tetragonal SmCo4B4 (P42/n, no. 86); r²SCAN; bare plasma frequency ωpl: 1.43 eV; r.m.s. Fermi speed: 1.44 ×10⁵ m/s; ρ0λ product: 38.1 ×10⁻¹⁶ Ω m²; plasma frequency along the direction where it is lowest: 1.13 eV; ħω_p (max): 1.90 eV; figure of merit ρλ along the optimal transport axis: 25.6 ×10⁻¹⁶ Ω m²
trigonal SrMnSeO6 (P312, no. 149); r2SCAN+U; effective mass of electrons in the (001) plane: 2.1 mₑ; effective mass of electrons along the crystallographic c axis: 4.4 mₑ
Sr2HoCu2GaO7 (Ima2); r²SCAN; effective hole mass parallel to b: 0.32 mₑ; hole eff. mass (c direction): 0.49 mₑ
orthorhombic Ti2AgGa3 (Imm2, no. 44); r²SCAN; average Bader volume of Ti: 11.9 Å³; average Bader volume of Ag: 19.5 Å³; average Bader volume of Ga: 17.3 Å³
monoclinic CsKUS3 (C2/c, no. 15); r2SCAN+rVV10; magnitude of the U spin magnetic moment with spin-orbit coupling: 1.70 μ_B; total spin magnetic moment with spin-orbit coupling: 1.90 μB per formula unit
monoclinic Ti5N2 (C2/c, no. 15); r²SCAN; average QTAIM charge of Ti: 0.81 e; average QTAIM charge of N: -2.02 e
Ce2MnN3 (Immm); r²SCAN; largest on-site spin moment (sphere-integrated): 2.58 μ_B
RbKAs2P (Fmmm); r2SCAN+rVV10; distance between the nearest arsenic and phosphorus atoms: 2.28 angstrom; distance between the nearest potassium and arsenic atoms: 3.43 angstrom; distance between the nearest rubidium and arsenic atoms: 3.51 angstrom
orthorhombic NaSi6 (Cmcm, no. 63); r²SCAN; elastic constant C44: 40.8 GPa; elastic constant C55: 56.9 GPa; elastic constant C66: 54.7 GPa
Rb4Y3SbS8 (R-3m); r2SCAN+rVV10; conduction-band density-of-states effective mass: 1.1 mₑ; conduction-band effective DOS at 300 K: 2.9e+19 cm⁻³; splitting between the lowest and second-lowest conduction bands: 0.00 eV; mh*: 1.2 mₑ; valence band DOS mass: 5.1 mₑ; effective density of states at the valence band edge at 300 K: 2.9e+20 cm⁻³
CsPbF3 (R3c); r2SCAN + SOC; spin splitting of the valence band: 31 meV; coefficient α of the SOC-induced valence-band spin splitting: 0.42 eV Å; SOC-induced conduction-band spin splitting: 270 meV; spin-splitting parameter α of the conduction band: 1.4 eV Å
tetragonal ordered Mg2In0.5Ga0.5 (P4/mmm, no. 123); r²SCAN; width of the hyperbolic region: 0.00 eV; avg. Im ε_inter for λ from 800 to 2500 nm: 20
Ca2Cu2Ga (C2/c); r²SCAN; absorption cross section per particle volume (C_abs/V) for a small sphere immersed in water, 400 to 700 nm: 32 μm²/μm³; absorption cross section per particle volume (C_abs/V) for a small sphere immersed in water, 700 to 1350 nm: 4.8 μm²/μm³
monoclinic ordered W0.2Mo0.8 (C2/m, no. 12); r²SCAN; N(EF) including spin-orbit coupling: 0.51 per eV per atom
orthorhombic VFe2Rh3 (Cmmm, no. 65); r²SCAN; ρλ along the worst axis: 15.0 ×10⁻¹⁶ Ω m²; current spin polarisation P: 19 %
bcc Hf; r²SCAN; unscreened intraband plasma energy: 6.42 eV; lowest plasmon energy ħω_pl: 16.69 eV; LSPR quality factor −ε′/ε″ (λ = 633 nm): 0.72; αs (opaque sample): 35 %; visible light transmittance of a 10 nm film: 55 %; avg. Im ε_inter for λ from 800 to 2500 nm: 17
MgAu3 (Cmcm); r²SCAN; real dielectric function ε1(633 nm): -20; imaginary part of the dielectric constant at a wavelength of 633 nm: 8.5
rhombohedral CdAlAsSe (R3m, no. 160); r2SCAN+rVV10; average QTAIM charge of Cd: 0.71 e; average QTAIM charge of Al: 2.10 e; average QTAIM charge of As: -1.74 e; average QTAIM charge of Se: -1.07 e
hexagonal Ca2IrIn3 (P63/mmc, no. 194); r²SCAN; DOS(EF): 0.45 per eV per atom
triclinic Rb2AgAsS4 (P-1, no. 2); r2SCAN+rVV10; conduction-band density-of-states effective mass: 0.65 mₑ; conduction-band effective DOS at 300 K: 1.3e+19 cm⁻³; splitting between the lowest and second-lowest conduction bands: 0.26 eV; mh*: 2.5 mₑ; valence band DOS mass: 3.9 mₑ; effective density of states at the valence band edge at 300 K: 2e+20 cm⁻³
orthorhombic LaAuSi (Immm, no. 71); r²SCAN; interband ε2 at 0.5 eV: 35; interband ε2 at 0.75 eV: 36; interband ε2 at 1 eV: 25; interband ε2 at 1.25 eV: 26; interband ε2 at 1.5 eV: 22; interband ε2 at 2 eV: 13
hexagonal Hf4ZnGaC2 (P-6m2, no. 187); r²SCAN; bare plasma frequency ωpl: 4.29 eV; r.m.s. Fermi speed: 5.66 ×10⁵ m/s; ρ0λ product: 15.9 ×10⁻¹⁶ Ω m²; plasma frequency along the direction where it is lowest: 1.97 eV; ħω_p (max): 5.06 eV; figure of merit ρλ along the optimal transport axis: 11.6 ×10⁻¹⁶ Ω m²
cubic Mo3Zn3N (Fd-3m, no. 227); r²SCAN; Mo 4d PDOS at EF (states/eV/Mo atom): 1.04; Zn 3d PDOS at EF (states/eV/Zn atom): 0.023; N 2p PDOS at EF (states/eV/N atom): 0.097
Ti2IrSe6 (C2/m); r2SCAN+rVV10; DOS(EF): 0.23 per eV per atom
monoclinic CaLa4Ir (P21/m, no. 11); r²SCAN; spin-orbit-corrected cohesive energy E_coh: 4.26 eV/atom
NiPdVSe4 (Imma); HSE06; calculated energy band gap: 0.00 eV
cubic Ba12Ga3O4 (Im-3, no. 204); r2SCAN+rVV10; DOS(EF): 0.44 per eV per atom
tetragonal Sr2AuGa7 (P4mm, no. 99); r²SCAN; ΔHf: -0.54 eV/atom
rhombohedral Ba7Ga10 (R-3m, no. 166); r²SCAN; incompressibility: 33 GPa
trigonal Mg2NiO3 (P-3m1, no. 164); r2SCAN+U; electron effective mass m*: 2.40 mₑ
rhombohedral ordered Hg0.5Zn0.5O (R-3m, no. 166); r²SCAN; average QTAIM charge of Hg: 0.80 e; average QTAIM charge of Zn: 1.39 e; average QTAIM charge of O: -1.09 e
orthorhombic PuRhPdAu (Pmmm, no. 47); r²SCAN; distance between the nearest palladium and gold atoms: 2.84 angstrom; distance between the nearest plutonium and rhodium atoms: 2.84 angstrom